DFT results

r²SCAN run on a-In–Ga–Zn–O with cation ratio In:Ga:Zn = 1:4:1, Ga atom (neighbours O at 1.85, 1.88 and 1.90 Å; H at 2.07 Å; nearest metal Ga at 2.92 Å; 1.83 Å from the defect) with the most spin in its sphere at an O vacancy holding one H (charge 0; as H on metal; the missing O was bonded to 2 Ga and 1 Zn; nearest metals Ga at 1.8 Å, Ga at 1.9 Å, Zn at 2.1 Å, Zn at 3.5 Å and In at 3.7 Å) (remark: a learned potential made the glass; it may ionize in a larger cell; this form is never the stable one in HSE06) finished: atomic s spin population ρ_s in the PAW sphere = 0.138 electrons, p component of the local spin magnetization in the PAW sphere = 0.101 electrons, d-orbital spin population in the atom's PAW sphere = 0.002 electrons